orthorhombic Al₆Co₅Cu in #65 was studied in BEEF-vdW, where its mean density of states in a window of roughly ±0.4 eV centred on E_F equals 0.506 states/eV per atom, its electron spin polarization in an energy window around E_F equals 13.61 % and its largest on-site spin moment equals 0.394 Bohr magnetons.
Within DFT (PBEsol), a neutral Y-on-Fe antisite defect in hexagonal AlFe₃Y₂ in #194 (36-atom cell) is found to have a mean density of states in a window of roughly ±0.4 eV centred on E_F of 0.975 states/eV per atom, an electron spin polarization in an energy window around E_F of -22.49 %, a net spin magnetization integrated over the cell of 20.71 Bohr magnetons and a largest on-site spin moment of 1.668 Bohr magnetons.
Within r2SCAN+rVV10, a neutral Pd vacancy defect in tetragonal Al₂CuPd in #123 (32-atom cell) is found to have a mean density of states in a window of roughly ±0.4 eV centred on E_F of 0.207 states/eV per atom.
Within r2SCAN meta-GGA, Zn incorporated on the Co sublattice in B2 cobalt monosilicide (3.12% Zn) is found to have a mean density of states in a window of roughly ±0.4 eV centred on E_F of 0.514 states/eV per atom, an electron spin polarization in an energy window around E_F of -58.69 %, a net spin magnetization integrated over the cell of 27.43 Bohr magnetons and a largest on-site spin moment of 0.972 Bohr magnetons.
Within HSE06 hybrid DFT, a neutral Ag-on-Mn antisite in MnPt2Ag in P4/mmm (32-atom cell) is found to have a mean density of states in a window of roughly ±0.4 eV centred on E_F of 0.319 states/eV per atom, an electron spin polarization in an energy window around E_F of -2.61 %, a net spin magnetization integrated over the cell of 4.853 Bohr magnetons and a largest on-site spin moment of 4.367 Bohr magnetons.
A neutral Fe-on-Mn antisite defect in cubic Fe₄MnSc in #216 (24-atom cell) was studied in HSEsol, where its mean density of states in a window of roughly ±0.4 eV centred on E_F equals 0.597 states/eV per atom, its electron spin polarization in an energy window around E_F equals -66.27 %, its net spin magnetization integrated over the cell equals 53.57 Bohr magnetons and its largest on-site spin moment equals 4.034 Bohr magnetons.
Fe incorporated on the Ni sublattice in tetragonal NiRh₂Ti in #123 (1 in 8) was studied in SOGGA11, where its mean density of states in a window of roughly ±0.4 eV centred on E_F equals 0.926 states/eV per atom, its electron spin polarization in an energy window around E_F equals -0.72 % and its largest on-site spin moment equals 2.489 Bohr magnetons.
Neutral interstitial Si in trigonal Sc₃Si₅ in #157 (24-atom cell) was studied in DFT (PBEsol) (remark: doubtful: the average over energy may be far from the value at the Fermi level itself, and can even change the other way), where its mean density of states in a window of roughly ±0.4 eV centred on E_F equals 0.401 states/eV per atom.
F incorporated on the O sublattice in orthorhombic La₅OSn₃ in #69 (1 in 4) was studied in r2SCAN meta-GGA, where its mean density of states in a window of roughly ±0.4 eV centred on E_F equals 0.785 states/eV per atom.
Within DFT (PBEsol), a neutral O vacancy defect (site 5 of 8) in orthorhombic HfNbO₈Ti₂ in #25 (24-atom cell) is found to have a mean density of states in a window of roughly ±0.4 eV centred on E_F of 0.359 states/eV per atom.
Within HSE12s+SOC, MgAu2Zn5 in C2/m is found to have a mean density of states in a window of roughly ±0.4 eV centred on E_F of 0.238 states/eV per atom.
A neutral Ti vacancy defect (12-fold site) in tetragonal CGa₂Ti₆ in #123 (36-atom cell) was studied in HSE06 hybrid DFT, where its mean density of states in a window of roughly ±0.4 eV centred on E_F equals 0.628 states/eV per atom.
A neutral C vacancy (next to 6 Ti) in TaTi3C4 in Pm-3m (32-atom cell) was studied in r2SCAN meta-GGA, where its mean density of states in a window of roughly ±0.4 eV centred on E_F equals 0.261 states/eV per atom.
Within r2SCAN+rVV10, cubic ClCu₆O₈Y in #225 is found to have a mean density of states in a window of roughly ±0.4 eV centred on E_F of 0.453 states/eV per atom.
Within HSE06 hybrid DFT, Hf incorporated on the Y sublattice in hexagonal Cu₂Rh₃Y in #191 (1 in 6) (remark: doubtful: it relaxed to a cell whose proportions differ from the given one's by over 8%) is found to have a mean density of states in a window of roughly ±0.4 eV centred on E_F of 0.323 states/eV per atom.
Within HSE06 hybrid DFT, hexagonal CrNiP in #189 is found to have a mean density of states in a window of roughly ±0.4 eV centred on E_F of 0.196 states/eV per atom, an electron spin polarization in an energy window around E_F of 25.26 % and a largest on-site spin moment of 3.112 Bohr magnetons.